DFT results

CoFeTiSi (space group No. 131); OFR2; near-Fermi-level density of states (DOS, window half-width ≈ 0.4 eV): 0.709 states/eV per atom